HSE06-D3(BJ) on r2SCAN+rVV10 geometries gives one F atom on free-standing graphene with a single C vacancy whose 3 rim atoms are replaced by N (remark: r2SCAN+rVV10 missed the one such barrier measured; the atom probably desorbs more easily than it passes; partly strain, at r2SCAN+rVV10's lattice constant) a barrier to pass through the sheet from where it lands of 3.96 eV and a barrier to pass through the sheet from its deepest site of 3.97 eV.

ωB97M-V//r2SCAN+rVV10 predicts that the etch reaction NiF2(s) + NH3(g) → NiF2(NH3)(g) of bulk solid phase of NiF2 (P42/mnm) (remark: only r2SCAN+rVV10 has a lab check's verdict) has an overall reaction energy per atom removed of 2.22 eV.

HSE06 on r2SCAN geometries gives arsenic interstitial at the 30° Shockley partial in cubic Si (Fd-3m) (Burgers vector 1/6⟨112⟩, line along ⟨110⟩, glide plane (111), core structure: glide set, with its core atoms paired along the line, one defect per 15.4 Å of line) (remark: the same calculation in r2SCAN missed its lab check) a binding energy to the dislocation (positive if they attract, charge 0) of 2.07 eV and a binding energy to the dislocation (positive if they attract, charge -1) of 2.17 eV.

r2SCAN on r2SCAN+rVV10 geometries predicts that an O atom (bonded to C and Ru) of intact adsorbed Ru(acac)3 on bare Mo(110) surface (areal coverage of 0.65 per square nanometer) (remark: partly dissociated, with a bond stretched by over 18%; at best metastable, as a reacted form is lower) has a Bader charge of O (ground state) of -1.15 e.

r2SCAN + transition-state theory with a kT/h prefactor gives a Si dangling bond (backed by two Si and one O) near the interface of HfSiO4 on Si(001) (0.7 Å into the Si from interface 1, the upper (001) face of Si against HfSiO4, total charge 0, reaction: Si-H + HCl → Si-Cl + H2) (remark: one path at one site in one model; the products have a lower arrangement; not checked against measurements) a log10 of the zero-point-corrected reverse rate per second (at 125 °C) of -5.6 and a log10 of the zero-point-corrected reverse rate per second (at 400 °C) of 2.2.

r2SCAN+rVV10 predicts that a Cl atom (in Cl2HO3Si; bonded to Si; one of 2 alike) of the adsorbed product of the step O-SiHCl2* + O3 → O-SiCl2(OOOH)* (earlier: SiHCl3 binds at O-H and loses Cl as HCl) on low-cristobalite SiO2 (101) facet terminated by single silanols at 4.9/nm² (areal coverage of 0.61 per square nanometer) (remark: the product may have lower forms) has a bond length Cl-Si of 2.01 Å and a height above the adsorbate-free surface's top heavy atom of 2.7 Å.

DFT (r2SCAN) gives interstitial F in MoN (Pnma) (most stable site, F next to 3 Mo and 4 N, host N displaced off the lattice sites) a Bader charge of F of -0.73 e and a Bader volume of F of 7.8 Å³.

transition-state theory on r2SCAN+rVV10 gives the reaction Bi(CH3)3(g) → Bi(CH3)2* + CH3* (dissociative adsorption; Bi(CH3)2 goes to the P atom and CH3 to the Ga atom) at two bonded surface atoms (bare Ga and bare P) on clean GaP(110) surface (calculated in a cell of 1.25 square nanometers) (remark: this method missed its lab check on barriers) a log10 of the rate of crossing the barrier in s⁻¹ (from the gas at 1 Torr, per free site, 400 °C) of -0.7, a log10 of the rate of crossing the barrier in s⁻¹ (from the gas at 1 Torr, per free site, 550 °C) of -0.4, a log10 of the rate of crossing the barrier in s⁻¹ (from the gas at 1 Torr, per free site, 700 °C) of -0.1, a log10 of the rate constant of crossing the barrier in s⁻¹ (from the adsorbed state, 400 °C) of 4.0, a log10 of the rate constant of crossing the barrier in s⁻¹ (from the adsorbed state, 550 °C) of 5.5 and a log10 of the rate constant of crossing the barrier in s⁻¹ (from the adsorbed state, 700 °C) of 6.5.

rev-vdW-DF2 predicts that the reaction CH3C(CH3)NCCH2* → CH3CCH3* + CH2CN* on Al/Cu-terminated η2-CuAl(001) (axes b < c < a) (remark: this method missed its lab check) has an activation barrier from the adsorbed reactant of 1.13 eV.

r2SCAN on HSE06 geometries gives a zinc dopant on an aluminum site next to a zirconium dopant on an aluminum site in wurtzite AlN (charge +1, spin 1/2, about Cs symmetry, nucleus: N with 4 Al at 1.89 Å, 2.92 Å from the atom with the most spin, mean of 2 alike) (remark: in a test radical the isotropic part was over 25% off the all-electron value) an isotropic ¹⁴N hyperfine coupling a of 3.53 MHz and an axial ¹⁴N hyperfine coupling b (A∥ = a + 2b) of 2.74 MHz.

r2SCAN+rVV10//rev-vdW-DF2 predicts that CCOH adsorbed on the Ir(100) surface (remark: the same calculation in rev-vdW-DF2 missed its lab check) has a formation energy (against CH4(g), H2O(g) and H2(g)) of 2.34 eV.

DFT (r2SCAN) predicts that Sn on Zn's site next to interstitial H in wurtzite ZnO (P63mc) (net spin 1 μB at charge +2 and 0 μB at charge +1) (remark: one charge is never the lowest (negative U); the pair isn't bound at some charges; this method missed its lab check) has a transition level above valence band (+2/+1) of 0.06 eV and a transition level below conduction band (+2/+1) of 1.20 eV.

r2SCAN-D4//ωB97X-D3(BJ) gives the bimolecular gas-phase exchange SiH2ClCH3 + Al(CH3)3 → SiH2(CH3)2 + Al(CH3)2Cl (remark: not checked against measurements) an activation enthalpy at 298 K (from separated reactants, singlet path) of 65.3 kJ/mol.

r2SCAN+rVV10 gives layered hexagonal AlN co-doped with 16.7 cat% Mg and 16.7 cat% Sn, held flat (zero stress, one Al32Mg8Sn8N48 special quasirandom structure (SQS)) (remark: not checked against measurements) a lattice constant a of 3.396 Å and a lattice constant c of 4.324 Å.

HSE06 ΔSCF on r2SCAN+rVV10 geometries gives a surface Ga atom (bonded to 3 N, and to F of the adsorbate; 0.2 Å above the adsorbate-free surface's top heavy atom; one of 3 alike) beside reacted NF3 (split into N2 (with N from the slab, on Ga) and 3 × F (on Ga)) on bare GaN(10-10) (coverage 1.01 per nm²) (remark: its lab check passed, but had no case like this; other products may be lower) a core-level Ga 2p3/2 binding-energy shift (relative to the substrate's own line) of 0.91 eV.

LAK on r2SCAN geometries gives an O atom (bonded to 2 In and 1 Ga; 2.69 Å from the defect) at an O vacancy holding one H (charge -1; as H on metal; the missing O was bonded to 2 In and 1 Ga; nearest metals Ga at 1.9 Å, In at 2.3 Å, In at 2.5 Å, In at 3.6 Å and Ga at 3.7 Å) in amorphous indium gallium oxide with an atomic In:Ga ratio of 1:1 (remark: such values missed their lab check; a learned potential made the glass; it may ionize in a larger cell; metals trap two of the electrons, and in HSE06 such forms are almost never as stable as charge +1) a quadrupole coupling C_Q of ¹⁷O of 5.66 MHz.